First-principles data

| Compound | Space group | Case | Theory | Remark | Result | experiment |
|---|---|---|---|---|---|---|
| jeppeite (potassium hexatitanate) | - | - | r²SCANh | - | computed band gap 4.21 eV | band gap = 3.5 eV (powder) |
| In2CuAsTe2 | No. 119 | - | r²SCAN+rVV10 | - | lattice thermal conductivity along a at 300 K by the Boltzmann equation in r2SCAN 9.80 W/(m K); lattice thermal conductivity along b at 300 K by the Boltzmann equation in r2SCAN 9.80 W/(m K); lattice thermal conductivity along c at 300 K by the Boltzmann equation in r2SCAN 6.61 W/(m K); free path beyond which half of the heat is carried at 300 K by the Boltzmann equation in r2SCAN 133.4 nm; mean lattice thermal conductivity with one isotope of each element at 300 K by the Boltzmann equation in r2SCAN 8.82 W/(m K); share of the heat-carrying phonons' scattering that is by four-phonon collisions at 300 K by the Boltzmann equation in r2SCAN 17.8 % | - |
| ScZr3N4 | Cmmm | spin-orbit: if heavy | r²SCAN | - | resistivity at 300 K of a square wire 8 nm wide in r2SCAN, with any correction for spin-orbit coupling 24.3 μΩ cm | - |
| perovskite praseodymium gallate | - | - | r²SCAN | - | lattice thermal conductivity along a at 300 K by the Boltzmann equation in r2SCAN 5.08 W/(m K); lattice thermal conductivity along b at 300 K by the Boltzmann equation in r2SCAN 5.77 W/(m K); lattice thermal conductivity along c at 300 K by the Boltzmann equation in r2SCAN 6.56 W/(m K); free path beyond which half of the heat is carried at 300 K by the Boltzmann equation in r2SCAN 43.6 nm; mean lattice thermal conductivity with one isotope of each element at 300 K by the Boltzmann equation in r2SCAN 5.83 W/(m K); share of the heat-carrying phonons' scattering that is by four-phonon collisions at 300 K by the Boltzmann equation in r2SCAN 5.1 % | - |
| HgCu2SiS4 | No. 121 | - | r²SCAN | - | net magnetic moment 0.00 μB/atom | - |
| Cs5Ga3Se7 | C2/m | - | r²SCAN+rVV10 | - | formation energy -1.24 eV/atom | - |
| InSc2O | No. 63 | temperature: 300, grain: 20, mass of: In, mass: 37.7 | Boltzmann equation in r²SCAN, with In's mass set to 37.7 | without scattering by electrons; metallic, and in good metals electrons carry most of the heat; the lattice part leaves out scattering by electrons, so may be too high | mean lattice thermal conductivity at 300 K by the Boltzmann equation in r2SCAN, with one element's mass changed 16.02 W/(m K); lattice thermal conductivity in its best direction at 300 K by the Boltzmann equation in r2SCAN, with one element's mass changed 21.12 W/(m K); lattice thermal conductivity in its worst direction at 300 K by the Boltzmann equation in r2SCAN, with one element's mass changed 6.53 W/(m K); ratio of the best direction's lattice thermal conductivity to the worst's at 300 K by the Boltzmann equation in r2SCAN, with one element's mass changed 3.24; mean lattice thermal conductivity with one isotope of each element at 300 K by the Boltzmann equation in r2SCAN, with one element's mass changed 16.04 W/(m K); lattice thermal conductivity along a at 300 K by the Boltzmann equation in r2SCAN, with one element's mass changed 20.42 W/(m K) | - |
| Cs2LiLaB2O6 | No. 57 | - | Boltzmann equation in the hybrid HSE06 | - | share of the lattice thermal conductivity that is tunnelling between modes at 300 K by the Boltzmann equation in HSE06 41.78 %; ratio of the best direction's lattice thermal conductivity to the worst's at 300 K by the Boltzmann equation in HSE06 1.67; lattice thermal conductivity in its worst direction at 300 K by the Boltzmann equation in HSE06 0.61 W/(m K); mean width of the phonons, as a share of their frequency, at 300 K by the Boltzmann equation in HSE06 6.98 %; mean lattice thermal conductivity in HSE06 at 300 K 0.799 W/(m K) | - |
| Ni2Sc5Sb | No. 140 | - | r²SCAN | - | density 4.86 g/cm³; energy above competing phases 15 meV/atom; cohesive energy 4.57 eV/atom; states at Fermi level 0.82 per eV per atom | - |
| ordered MgTe0.75S0.25 | No. 25 | - | r²SCAN, of the electrons alone, at long wavelengths | - | birefringence 0.003; refractive index 2.187 | - |
| V2SiO5 | No. 70 | - | r²SCAN+U | - | density 3.88 g/cm³; energy above competing phases -11 meV/atom | - |
| Ag2GeSeS2 | No. 36 | - | HSE | - | computed least direct gap 1.46 eV | - |
| WCdMg2O6 | No. 146 | - | r²SCAN with the gap of HSE06, with independent particles | - | highest principal long-wave refractive index 2.07; energy of the single oscillator that stands for its dispersion 8.1 eV | - |
| In5CuS8 thiospinel | - | (110) face | r²SCAN+rVV10 | - | surface energy 0.62 J/m2 | - |
| CuZr2Si4 | No. 63 | - | r²SCAN | - | computed band gap 0.00 eV | - |
| Zn2ZrGe2 | No. 164 | - | r²SCAN+rVV10 | - | density 6.70 g/cm³; energy above competing phases 88 meV/atom; cohesive energy 3.80 eV/atom; states at Fermi level 0.17 per eV per atom | - |